Simulation summary

Calculations on Dy2HoO6Rb3 (C2/m) with DFT-r2SCAN yield an electron effective mass for density of states calculations of 1.3 mₑ, a NC (300 K) of 3.7e+19 cm^-3, a gap to the next-higher conduction band of 0.90 eV, an effective hole mass of 2.3 mₑ, a m*_DOS,h of 6.7 mₑ and a valence band effective density of states Nv at 300 K of 4.3e+20 cm^-3.